ωB97M-V//ωB97X-D3(BJ) run on gas-phase dissociation GaF3(OMe2)⁺ (in loosely held pieces) → GaF3⁺ + Me2O (remark: not checked against measurements) finished: dissociation energy at 0 K = 4.44 eV
ωB97M-V//ωB97X-D3(BJ) run on gas-phase dissociation InMe2(NiPr2)⁻ → InMe(NiPr2)⁻ + CH3 (remark: not checked against measurements) finished: dissociation energy at 0 K = 1.47 eV
ωB97M-V//ωB97X-D3(BJ) run on gas-phase dissociation TaF5(thf)⁺ (in loosely held pieces) → TaF4(thf) + F⁺, thf: tetrahydrofuran (remark: not checked against measurements) finished: dissociation energy at 0 K = 13.52 eV
ωB97M-V//ωB97X-D3(BJ) run on the gas-phase dissociation HfCl3(NMe2)⁺ → HfCl2(NMe2)⁺ + Cl (remark: not checked against measurements) finished: dissociation energy at 0 K = 3.57 eV
ωB97M-V//ωB97X-D3(BJ) run on the gas-phase dissociation CH2Cl2⁺ → CH2Cl + Cl⁺ (remark: not checked against measurements) finished: dissociation energy at 0 K = 5.38 eV
ωB97M-V//ωB97X-D3(BJ) run on formation of the H⁺ fragment ion from gaseous RuH(CO)4⁺ by neutral loss of Ru(CO)4 (remark: not checked against measurements) finished: dissociation energy at 0 K = 9.11 eV
ωB97M-V//ωB97X-D3(BJ) run on the gas-phase dissociation SiEt3Cl⁺ → SiEt3⁺ + Cl (remark: not checked against measurements) finished: dissociation energy at 0 K = 1.96 eV
ωB97M-V//ωB97X-D3(BJ) run on gas-phase fragmentation of ClF⁺ to F⁺ and neutral Cl (remark: not checked against measurements) finished: dissociation energy at 0 K = 7.57 eV
ωB97M-V//ωB97X-D3(BJ) run on gas-phase dissociation GeMe2F⁺ → GeMeF + CH3⁺ (remark: not checked against measurements) finished: dissociation energy at 0 K = 4.33 eV
ωB97M-V//ωB97X-D3(BJ) run on the gas-phase dissociation AlMe2⁺ → AlMe⁺ + CH3 (remark: not checked against measurements) finished: dissociation energy at 0 K = 3.51 eV
ωB97M-V//ωB97X-D3(BJ) run on gas-phase dissociation Hf(OMe)3⁻ → Hf(OMe)2⁻ + OCH3 (remark: not checked against measurements) finished: dissociation energy at 0 K = 4.95 eV
ωB97M-V//ωB97X-D3(BJ) run on gas-phase dissociation Pt(MeCp)Me⁻ (rearranged) → Pt(MeCp)⁻ (rearranged) + CH3 (remark: not checked against measurements) finished: dissociation energy at 0 K = 2.96 eV
ωB97M-V//ωB97X-D3(BJ) run on gas-phase dissociation InCl3(PH3)⁺ (in loosely held pieces) → InCl3 + PH3⁺ (remark: not checked against measurements; DFT may falsely share the charge between the ion's pieces) finished: dissociation energy at 0 K = 0.85 eV
ωB97M-V//ωB97X-D3(BJ) run on CH2SiH3⁺(g) dissociating from its rearranged geometry to SiH2CH2⁺(g) and H(g), parent molecule: silylmethyl radical (remark: not checked against measurements) finished: dissociation energy at 0 K = 4.13 eV
ωB97M-V//ωB97X-D3(BJ) run on gas-phase dissociation Si(nPr)(OMe)2⁺ → Si(OMe)2⁺ + nPr (remark: not checked against measurements) finished: dissociation energy at 0 K = 4.38 eV
ωB97M-V//ωB97X-D3(BJ) run on gas-phase dissociation Ru(allyl)I(CO)3⁺ → RuI(CO)3⁺ + allyl (remark: not checked against measurements) finished: dissociation energy at 0 K = 2.53 eV
ωB97M-V//ωB97X-D3(BJ) run on reaction WSCl⁺(g) → WS⁺(g) + Cl(g) (remark: not checked against measurements) finished: dissociation energy at 0 K = 3.98 eV
ωB97M-V//ωB97X-D3(BJ) run on gas-phase fragmentation of precursor ion Cu(OAc)2⁺ to product ion Cu(OAc)⁺ and neutral OAc (remark: not checked against measurements) finished: dissociation energy at 0 K = 2.86 eV
ωB97M-V//ωB97X-D3(BJ) run on the gas-phase dissociation C2Cl4⁻ → CCl2CCl⁻ + Cl, parent molecule: tetrachloroethylene (remark: not checked against measurements) finished: dissociation energy at 0 K = 1.79 eV
ωB97M-V//ωB97X-D3(BJ) run on the gas-phase dissociation MoCp(OMe)2⁺ → MoCp(OMe)⁺ + OCH3 (remark: not checked against measurements) finished: dissociation energy at 0 K = 3.51 eV
ωB97M-V//ωB97X-D3(BJ) run on the gas-phase dissociation PHF2⁻ → PF2 + H⁻ (remark: not checked against measurements; the ion is at best metastable) finished: dissociation energy at 0 K = 2.38 eV
ωB97M-V//ωB97X-D3(BJ) run on gas-phase fragmentation of precursor ion CuCl(OH2)⁺ to product ion CuCl⁺ and neutral H2O (remark: not checked against measurements; the double hybrid and the other functionals disagree) finished: dissociation energy at 0 K = 2.16 eV
ωB97M-V//ωB97X-D3(BJ) run on gas-phase dissociation SnMeI2⁺ → SnI2⁺ (rearranged) + CH3 (remark: not checked against measurements) finished: dissociation energy at 0 K = 2.59 eV
ωB97M-V//ωB97X-D3(BJ) run on gas-phase dissociation MoO2Cl(OiPr)⁺ → MoOCl(OiPr)⁺ + O (remark: not checked against measurements; the ion is at best metastable) finished: dissociation energy at 0 K = 3.91 eV
ωB97M-V//ωB97X-D3(BJ) run on the gas-phase dissociation TiF4(OMe2)⁻ → TiF3(OMe2) + F⁻ (remark: not checked against measurements) finished: dissociation energy at 0 K = 3.33 eV
ωB97M-V//ωB97X-D3(BJ) run on gas-phase dissociation PMe2(NHtBu)⁺ → PMe(NHtBu)⁺ + CH3 (remark: not checked against measurements) finished: dissociation energy at 0 K = 1.84 eV
ωB97M-V//ωB97X-D3(BJ) run on the gas-phase dissociation Se(iPr)2⁺ → Se(iPr) + iPr⁺ (remark: not checked against measurements) finished: dissociation energy at 0 K = 1.90 eV
ωB97M-V//ωB97X-D3(BJ) run on gas-phase dissociation NiH(dmap)⁺ → NiH + dmap⁺ (rearranged), dmap: 1-dimethylamino-2-propoxo (remark: not checked against measurements) finished: dissociation energy at 0 K = 0.37 eV
ωB97M-V//ωB97X-D3(BJ) run on the gas-phase dissociation In(CF3)⁻ → In + CF3⁻ (remark: not checked against measurements) finished: dissociation energy at 0 K = 1.43 eV
ωB97M-V//ωB97X-D3(BJ) run on the gas-phase dissociation HfCpCl⁻ → HfCp⁻ + Cl (remark: not checked against measurements) finished: dissociation energy at 0 K = 5.89 eV
ωB97M-V//ωB97X-D3(BJ) run on gas-phase dissociation SiMe2(tBu)⁺ → SiMe2⁺ + tBu (remark: not checked against measurements) finished: dissociation energy at 0 K = 3.99 eV
ωB97M-V//ωB97X-D3(BJ) run on WF2⁻(g) → WF(g) + F⁻(g) (remark: not checked against measurements; a ground state's spin is unsure) finished: dissociation energy at 0 K = 4.22 eV